r²SCAN run on monoclinic ZrNbTi6Si8 (space group P2/m), V_Ti^× defect (site 1 of 4), 32-site supercell finished: mean outward shift of the defect site's first shell of neighbours = -0.048 Å, largest shift of a host atom = 0.220 Å